Calculated properties

uncovered (111) face of iridium, surface Ir atom (bonded to 9 Ir, and to Cl of the adsorbate; level with the adsorbate-free surface's top heavy atom; one of 4 alike) beside reacted GaCl3 (split into Cl2Ga (on Ir) and Cl (on Ir)), coverage 0.98 per nm² | PBEsol ΔSCF on r2SCAN+rVV10 geometries (remark: its lab check passed, but had no case like this; other products may be lower) | core-level Ir 4f7/2 binding energy (from the Fermi level, calibrated to one measured line) 60.49 eV | core-level Ir 4f7/2 binding-energy shift (relative to the substrate's own line) -0.32 eV